DFT results

Ti replacing Sb in Ag₅SbS₄ (Cmc2₁, #36) (1 in every 4 substituted) was studied in r2SCAN meta-GGA, where its net spin magnetic moment per cell equals 1 μB and its largest atomic spin magnetic moment equals 0.615 μB. Ca replacing Na (8-fold site) in Na₂UTeO₇ (Ama2, #40) (1 in every 8 substituted) was studied in DFT (PBEsol), where its net spin magnetic moment per cell equals 1 μB and its largest atomic spin magnetic moment equals 0.181 μB. Within r2SCAN+rVV10, Sb replacing Mn in manganese dioxide (Fd3̄m, #227) (1 in every 8 substituted) (remark: not the ground state) is found to have a net spin magnetic moment per cell of 20 μB and a largest atomic spin magnetic moment of 2.594 μB. S replacing Cl in Sn₂F₃Cl (P2₁3, #198) (1 in every 4 substituted) was studied in DFT (PBEsol) (remark: doubtful), where its net spin magnetic moment per cell equals 0.360 μB and its largest atomic spin magnetic moment equals 0.154 μB. Within PBE0, a neutral As vacancy in AlB2PAs2 (Imm2) (30-atom cell) is found to have a net spin magnetic moment per cell of 1 μB and a largest atomic spin magnetic moment of 0.233 μB. Within DFT (PBEsol), S replacing O (4-fold site) in BaCoSe₂O₈ (R3̄, #148) (1 in every 24 substituted) is found to have a net spin magnetic moment per cell of 9 μB and a largest atomic spin magnetic moment of 2.528 μB. A neutral O vacancy defect (5-fold site) in Li₂BaMnV₂O₈ (P3̄, #147) (supercell of 42 atoms) was studied in r2SCAN+rVV10 (remark: doubtful: the run may have ended in a false, metastable or unconverged electronic or spin state), where its net spin magnetic moment per cell equals 17 μB and its largest atomic spin magnetic moment equals 4.209 μB. Within DFT (PBEsol), a neutral Cd vacancy in CdO (Pm-3n) (24-atom cell) is found to have a net spin magnetic moment per cell of 2 μB and a largest atomic spin magnetic moment of 0.246 μB. Within SCAN, vanadium replacing Te in NaMgLaTeO₆ (P2₁/m, #11) (1 in every 4 substituted) is found to have a net spin magnetic moment per cell of 1 μB and a largest atomic spin magnetic moment of 0.505 μB. A neutral In vacancy defect (next to 2 N) in In₄NAs₃ (P4̄m2, #115) (supercell of 32 atoms) was studied in r2SCAN+rVV10 (remark: doubtful: the moment doesn't fit the electron count, so bands are partly filled on this k-mesh), where its net spin magnetic moment per cell equals 1.766 μB and its largest atomic spin magnetic moment equals 0.786 μB. Te replacing Br (5-fold site) in CsBeBr₃ (C2/m, #12) (1 in every 24 substituted) was studied in r2SCAN meta-GGA, where its net spin magnetic moment per cell equals 1 μB and its largest atomic spin magnetic moment equals 0.375 μB. Within r2SCAN meta-GGA, Fe replacing Pd in Na₂PdH₄ (I4/mmm, #139) (1 in every 4 substituted) is found to have a net spin magnetic moment per cell of 2 μB. Within PBEsol+D3(BJ), As replacing O (site 1 of 4) in Sr₃Sn₂O₇ (Cmcm, #63) (1 in every 28 substituted) is found to have a net spin magnetic moment per cell of 1 μB and a largest atomic spin magnetic moment of 0.641 μB. Within HSE06 hybrid DFT, Re replacing Si in SrSi2-type barium disilicide (1 in every 16 substituted) (remark: doubtful) is found to have a net spin magnetic moment per cell of 0.248 μB and a largest atomic spin magnetic moment of 0.033 μB. In replacing Ca in Ca₂CoTeO₆ (P2₁/c, #14) (1 in every 8 substituted) was studied in r2SCAN meta-GGA, where its net spin magnetic moment per cell equals 11.07 μB and its largest atomic spin magnetic moment equals 2.559 μB. Within r2SCAN+rVV10, Cr replacing P in silver tetrathiophosphate (Pmn2₁, #31) (1 in every 4 substituted) is found to have a net spin magnetic moment per cell of 1 μB and a largest atomic spin magnetic moment of 1.374 μB. Mn replacing Cd in cadmium diarsenide (I4₁22, #98) (1 in every 16 substituted) was studied in DFT (PBEsol), where its net spin magnetic moment per cell equals 5 μB and its largest atomic spin magnetic moment equals 4.189 μB. Ge replacing Al (site 1 of 2) in ordered Sc₀.₅Al₀.₅N (P3m1, #156) (1 in every 8 substituted) was studied in r2SCAN+rVV10 (remark: doubtful), where its net spin magnetic moment per cell equals 0.000 μB and its largest atomic spin magnetic moment equals 0.000 μB. Within DFT (PBEsol), neutral antisite Cl on the Pd sublattice in K₂PdF₃Cl (Amm2, #38) (supercell of 28 atoms) is found to have a net spin magnetic moment per cell of 1 μB and a largest atomic spin magnetic moment of 0.172 μB. Si substituting for V in HfV2WO10 (P4) (1 in 4) was studied in vdW-DF-C09 (remark: doubtful: the run may have ended in a false, metastable or unconverged electronic or spin state), where its net spin magnetic moment per cell equals 0.121 μB and its largest atomic spin magnetic moment equals 0.038 μB. Cd replacing Ag in CsAgTeS₃ (P2₁/c, #14) (1 in every 4 substituted) was studied in r2SCAN+rVV10 (remark: doubtful), where its net spin magnetic moment per cell equals 1 μB. Within r2SCAN meta-GGA, Mn replacing Hg in β-mercuric sulfide (F4̄3m, #216) (1 in every 16 substituted) is found to have a net spin magnetic moment per cell of 4.926 μB and a largest atomic spin magnetic moment of 4.324 μB. Zr replacing Ni in wolframite-type nickel molybdate (1 in every 4 substituted) was studied in r2SCAN meta-GGA (remark: not the ground state), where its net spin magnetic moment per cell equals 4 μB and its largest atomic spin magnetic moment equals 1.592 μB. Within DFT (PBEsol), vanadium replacing Cd in chalcopyrite cadmium germanium phosphide (V doping level: 25%) is found to have a net spin magnetic moment per cell of 2.958 μB and a largest atomic spin magnetic moment of 1.964 μB. A neutral Se vacancy defect (next to 1 Mn and 2 Sn) in a sheet of MnSnSe₄ (supercell of 36 atoms) was studied in DFT-LDA (remark: doubtful), where its net spin magnetic moment per cell equals 15.98 μB. Within r2SCAN+rVV10, Sc replacing Ta in 6H-Ba₄Ta₂O₉ (P6₃/m, #176) (1 in every 4 substituted) is found to have a net spin magnetic moment per cell of 2 μB and a largest atomic spin magnetic moment of 0.411 μB. Ba replacing La in LaScB₂O₆ (R3̄, #148) (1 in every 4 substituted) was studied in r2SCAN-L, where its net spin magnetic moment per cell equals 1 μB and its largest atomic spin magnetic moment equals 0.075 μB. The neutral P self-interstitial in In₃P₂Sb (P3m1, #156) (supercell of 48 atoms) was studied in vdW-DF2 (remark: doubtful: the moment doesn't fit the electron count, so bands are partly filled on this k-mesh), where its net spin magnetic moment per cell equals 0.555 μB and its largest atomic spin magnetic moment equals 0.155 μB. Cu replacing Mg (next to 1 S and 3 Se) in ordered Mg₀.₅Cd₀.₅S₀.₅Se₀.₅ (Cm, #8) (1 in every 8 substituted) was studied in r2SCAN+D3(BJ)-ATM (remark: doubtful: the moment doesn't fit the electron count, so bands are partly filled on this k-mesh), where its net spin magnetic moment per cell equals 0.829 μB and its largest atomic spin magnetic moment equals 0.319 μB. Fe replacing Pt (next to 12 Pt) in Pt₇Cu (Fm3̄m, #225) (1 in every 28 substituted) was studied in HSE12 (remark: doubtful), where its net spin magnetic moment per cell equals 15.53 μB. N replacing O (next to 2 Pt and 1 Ti) in TiPtO₄ (I4₁md, #109) (1 in every 24 substituted) was studied in r2SCAN+D3(BJ)-ATM, where its net spin magnetic moment per cell equals 1 μB and its largest atomic spin magnetic moment equals 0.629 μB. Within r2SCAN meta-GGA, Co substituting for Cu in Cu3AsS4 (P-43m) (1 in 12) (remark: doubtful) is found to have a net spin magnetic moment per cell of 2.825 μB.